Computed values

* Ru2Al3 (space group I4/mmm), randomly placed Ru atoms on Al sites, 12.0 per 100 lattice sites, or 20% of the Al sites: LDA on PBEsol geometries (remark: run without spin, though such a defect may be magnetic; a cell changed shape, which a film might not allow) density of states at the Fermi level 0.63 states/(eV atom)
* TiSi (space group Pnma), free-standing 0.73 nm thick (010) film, 4 atomic layers: RPBE on rescaled r²SCAN geometries density of states at the Fermi level 0.535 states/(eV atom)
* Al3Sc (space group Pm-3m, no. 221), free-standing (100) slab, 1.02 nm thick,, 5-atomic-layer slab, Al termination on both surfaces, ordered N overlayer adsorbed on the upper one at a coverage of 6 atoms/nm²: PBEsol on rescaled r²SCAN geometries electronic density of states D(E_F) per atom of the conducting material 0.313 states/(eV atom)
* Al3Zr (space group I4/mmm, no. 139), randomly distributed Al vacancies, tetragonal D0_23, overall defect site fraction 5.8/100, or 8% on the aluminum sublattice: r²SCAN on PBEsol geometries density of states at the Fermi level 0.34 states/(eV atom)
* W (space group Im-3m, no. 229), free-standing (110) slab, 0.67 nm thick,, 3 atomic planes, ordered array of 7 O adatoms per nm² on the upper surface: r²SCAN electronic density of states D(E_F) per atom of the conducting material 0.694 states/(eV atom)
* Mo (space group Im-3m), free-standing 1.27 nm diameter [110] nanowire, 36 atoms per repeat: PBEsol on rescaled r²SCAN geometries density of states at the Fermi level 0.989 states/(eV atom)
* RhSi (space group P213), randomly placed Rh vacancies, 6.2 per 100 lattice sites, or 12% of the Rh sites: PBEsol density of states at the Fermi level 0.21 states/(eV atom)
* Ir (space group Fm-3m, no. 225), Si randomly substituted for Ir, N_defects/N_sites = 2.9/100: PBEsol density of states at the Fermi level 0.87 states/(eV atom)
* PtAl (space group P213), free-standing 1.2 nm diameter [110] nanowire, 54 atoms per repeat, as Al27Pt27: PBEsol on rescaled r²SCAN geometries density of states at the Fermi level 0.388 states/(eV atom)
* Pd2Si (space group P-62m, no. 189), randomly distributed Si vacancies, defect-to-lattice-site ratio 12.2:100, corresponding to 37% of the silicon positions: PBEsol (remark: the lattice partly rebuilt itself on relaxing; a cell changed shape, which a film might not allow) density of states at the Fermi level 0.42 states/(eV atom)
* Ru (space group P6_3/mmc, no. 194), free-standing (10-10) slab, 1.41 nm thick,, slab of 12 atomic layers cleaved to leave Ru 0.78 Å above the underlying plane on each face: r²SCAN (remark: magnetic here, unlike the bulk, perhaps spuriously; functionals differ widely on its moments) density of states at the Fermi level 1.03 states/(eV atom)
* TaP (space group I4_1md, no. 109), free-standing (100) slab, 1.16 nm thick,, number of atomic layers N = 7: r²SCAN (remark: magnetic here, unlike the bulk, perhaps spuriously) density of states at the Fermi level 0.251 states/(eV atom)
* Rh (space group Fm-3m), randomly placed Al atoms on Rh sites, 5.8 per 100 lattice sites: r²SCAN on PBEsol geometries density of states at the Fermi level 1.1 states/(eV atom)
* NiAl (space group Pm-3m, no. 221), free-standing (111) slab, 1.07 nm thick,, 13-atomic-layer slab, Al termination on both surfaces, ordered F overlayer adsorbed on the upper one at a coverage of 7.1 atoms/nm²: r²SCAN electronic density of states D(E_F) per atom of the conducting material 0.397 states/(eV atom)
* TaN (space group P-6m2, no. 187), free-standing (11-20) slab, 1.17 nm thick,, number of atomic layers N = 8: PBEsol on rescaled r²SCAN geometries (remark: functionals differ widely on its moments) density of states at the Fermi level 0.358 states/(eV atom)
* Al (space group Fm-3m, no. 225), unsupported Ø 0.66 nm nanowire with [110] axial orientation, made, 6 atoms per unit cell: r²SCAN density of states at the Fermi level 0.596 states/(eV atom)
* Os2Al3 (space group I4/mmm, no. 139), anti-site disordering, long-range order parameter 0.00, where 1 is ordered and 0 random, begun with parallel moments: LDA on PBEsol geometries (remark: the lattice partly rebuilt itself on relaxing; a cell changed shape, which a film might not allow) density of states at the Fermi level 0.45 states/(eV atom), energy per atom relative to the perfect crystal 0.308 eV/atom
* structurally amorphous Co80Si20, melt-quenched, begun with parallel moments: r²SCAN on PBEsol geometries (remark: this functional tends to overestimate metals' moments; a learned potential made the glass) N(E_F) 0.77 states/(eV atom)
* TiSi2 (space group Cmcm, no. 63), randomly distributed Ti vacancies, defect-to-lattice-site ratio 3.0:100, corresponding to 9% of the titanium positions: PBEsol density of states at the Fermi level 0.27 states/(eV atom)
* MoSi2 (space group I4/mmm, no. 139), O atoms randomly occupying interstitial sites, N_defects/N_sites = 5.8/100: LDA on PBEsol geometries density of states at the Fermi level 0.11 states/(eV atom)
* IrSi (space group Pnma, no. 62), unsupported Ø 0.42 nm nanowire with [001] axial orientation, made, wire stoichiometry Ir3Si3, 6 atoms in the 1D unit cell: RPBE on rescaled r²SCAN geometries (remark: partly reconstructed from the ideal cut) smearing-broadened DOS(E_F) for an in-gap Fermi level 0.0475 states/(eV atom)
* TiC (space group Fm-3m, no. 225), randomly distributed C vacancies, defect-to-lattice-site ratio 2.9:100, corresponding to 6% of the carbon positions: PBEsol density of states at the Fermi level 0.17 states/(eV atom)
* Mo3Si (space group Pm-3n, no. 223), randomly distributed Mo vacancies, defect-to-lattice-site ratio 6.2:100, corresponding to 8% of the molybdenum positions: LDA on PBEsol geometries density of states at the Fermi level 0.55 states/(eV atom)
* TaC (space group Fm-3m, no. 225), Mo randomly substituted for Ta, defect-to-lattice-site ratio 2.9:100, corresponding to 6% of the tantalum positions: r²SCAN on PBEsol geometries density of states at the Fermi level 0.30 states/(eV atom)
* ZrAl (space group Cmcm, no. 63), Al randomly substituted for Zr, defect-to-lattice-site ratio 6.2:100, corresponding to 12% of the zirconium positions: r²SCAN on PBEsol geometries density of states at the Fermi level 0.57 states/(eV atom)
* AuAl (space group P2_1/m, no. 11), randomly distributed Al vacancies, defect-to-lattice-site ratio 6.0:100, corresponding to 12% of the aluminum positions: r²SCAN on PBEsol geometries (remark: the perfect host distorts too; a cell changed shape, which a film might not allow) density of states at the Fermi level 0.24 states/(eV atom)
* structurally amorphous Ti54C36N10, structure obtained by quenching the liquid: PBEsol (remark: some light atoms bonded to each other; a learned potential made the glass) N(E_F) 0.49 states/(eV atom)
* RuAl (space group Pm-3m, no. 221), unsupported Ø 1.2 nm nanowire with [110] axial orientation, made, wire stoichiometry Al18Ru18, 36 atoms in the 1D unit cell: PBEsol on rescaled r²SCAN geometries (remark: functionals differ widely on its moments) density of states at the Fermi level 1.03 states/(eV atom)
* CoSi (space group P2_13, no. 198), free-standing (100) slab, 0.44 nm thick,, 8 atomic layers, both surfaces Co/Si-terminated and cleaved 0.87 Å above the next Co/Si layer: PBEsol + non-self-consistent spin-orbit coupling on rescaled r²SCAN geometries (remark: the relaxation wasn't fully converged; functionals differ widely on its moments) density of states at the Fermi level 0.464 states/(eV atom)
* Ta2N (space group P-3m1, no. 164), Si randomly substituted for Ta, defect-to-lattice-site ratio 12.1:100, corresponding to 18% of the tantalum positions: r²SCAN on PBEsol geometries (remark: the lattice partly rebuilt itself on relaxing; a cell changed shape, which a film might not allow) density of states at the Fermi level 0.37 states/(eV atom)
* amorphous W54Si36N10, melt-quenched: PBEsol (remark: a learned potential made the glass) N(E_F) 0.48 states/(eV atom)
* structurally amorphous Ir35Al65, structure obtained by quenching the liquid: PBEsol (remark: a learned potential made the glass) N(E_F) 0.32 states/(eV atom)